* TiHfSi$_2$O$_8$ in Immm, no. 71: MS2 (remark: doubtful: it includes the strain energy of another functional's geometry) ΔE$_{mix}$ vs. Cmmm TiSiO$_4$ and Cmmm HfSiO$_4$ 6.235 meV atom⁻¹